DFT results

When the Rh–La pair (neutral atoms, isolated) (lowest state found, referenced to the free atoms) is calculated with scalar-relativistic MP2 (remark: not checked against measurements; less sure, as one determinant describes the pair poorly; far from CCSD(T), as second order isn't enough), the interaction potential at an internuclear distance of 1.6 Å is 5.468 eV, the interaction potential at an internuclear distance of 1.8 Å is -4.004 eV and the interaction potential at an internuclear distance of 2 Å is -7.159 eV.